wurtzite gallium arsenide in P6_3mc, #186 | PBE+D3(BJ) | calculated band gap 0.5 eV [measured: GaAs (phase not stated): band gap = 1.43 eV (E0 gap)]
sodium hydroxide in Pbcm, #57 | PBEsol | calculated widest gap near the Fermi level 3.397 eV | calculated gap between filled and empty levels 3.397 eV
CuPdSn8 in C222 | WC (remark: doubtful: it includes the strain energy of another functional's geometry) | energy of mixing from CuSn4 and PdSn4 in the Ccce structure -2.554 meV/atom
A-type yttrium oxide (11-20), 5.5 Å slab | PBEsol (remark: doubtful: it includes the strain energy of another functional's geometry) | surface energy 1.6 J/m² [measured: Y2O3 (cubic, Ia-3): mean surface energy = 1.66 J/m² (surface enthalpy)]
Mo4S6TeSe in Cm, neutral Se-on-S antisite (site 4 of 6), 24-atom cell, from the pure elements | PET-OMat-S+D3(BJ) (machine-learned potential) | defect formation energy 0.4 eV
InGaAlP3 in Cm, #8 | PBE | density 3.735 g/cm³ | mean distance to the nearest neighbour 2.410 Å | mean distance from Ga to its 4 nearest neighbours 2.398 Å | mean distance from In to its 4 nearest neighbours 2.561 Å
VSnSe4 in P2/m, #10, two-dimensional structure, 1 monolayer | PBE+D3(BJ) | energy of formation -0.3 eV per atom
chalcopyrite copper indium diselenide, Hg atom occupying an In lattice site, 1/8 substitution | r2SCAN | substitution energy 1.3 eV
spinel cadmium gallate, N atom occupying an O lattice site, 12.5% N-doped | mBJ | net spin moment of the cell 1 μB | largest spin moment on one atom 0.532 μB
HfO2 in P42/nmc, (100) surface, 9.0 Å film | PBE | electron affinity 1.9 eV [measured: HfO2 (phase not stated): electron affinity = 2.7 eV]
ordered In0.2Al0.8 in I4/mmm, #139, neutral B interstitial defect, 25-atom cell, In-rich growth conditions | PET-MAD-S 1.6 (machine-learned potential) | defect formation energy 1.1 eV
Ni4Pt2GeSi5 in Pm, #6 | LDA (remark: doubtful: it includes the strain energy of another functional's geometry) | energy of mixing from Ni6GeSi5 and Pt6GeSi5 in the Pm structure 24.61 meV/atom
ordered WSe1.5S0.5, two-dimensional structure | PBEsol (remark: doubtful) | ionization potential 5.1 eV
MgCdAsCl (11-20) in P3m1, #156, 6.6 Å slab | HSE06 | ionization potential 5.5 eV
SnO2 in Pbca, (010) surface, 14.5 Å film | HSE03 | electron affinity 6.4 eV [measured: SnO2 (phase not stated): electron affinity = 4.3 eV (conduction band minimum relative to vacuum)]
HfZrO4 in P21/m, (010) surface, 3.6 Å film | PBE0@PBE | calculated smallest direct gap 6.211 eV
ZrWC in P3m1, (11-20) surface, 6.2 Å film | PBEsol | mean distance to the nearest neighbour 2.092 Å | distance between the film's outermost nuclei 4.886 Å | shortest distance between two atoms 1.985 Å
SiGe5N8 in I-4 | PBEsol | volume 11 Å³ per atom
fluorite-type nickel disilicide | LDA | density of states within about 0.2 eV of the Fermi level 0.295 states/eV per atom | mean Fermi velocity 6.831 10⁵ m/s
RbKBa6 in P-6m2 | LDA | density of states within about 0.4 eV of the Fermi level 1.144 states/eV per atom
TaMoSe4, neutral missing Mo atom in a sheet, simulation box of 36 atoms | PBE | height between the outermost atoms 3.664 Å | mean outward shift of the defect site's first shell of neighbours 0.004 Å | largest shift of a host atom 0.242 Å
ordered Ta0.5Nb0.5Sb (100) in Imm2, #44, 3.7 Å slab | PBEsol | mean distance to the nearest neighbour 2.736 Å | distance between the film's outermost nuclei 5.174 Å | shortest distance between two atoms 2.676 Å
wulfenite (lead molybdate) | PBE0@PBE | calculated band gap 4.5 eV
SnPtSe4 in P2/m | LDA (remark: doubtful) | density of states within about 0.2 eV of the Fermi level 0.121 states/eV per atom